Simulation summary

Compound & Space group & System & Functional & Mean H–Hf distance (defect H to 2 Hf neighbours) [Å] \\
\hline
HfO2 & Pca21 & Ti on Hf's site next to interstitial H, charge -3, C1 symmetry & RPBE at r2SCAN's lattice & 1.957 \\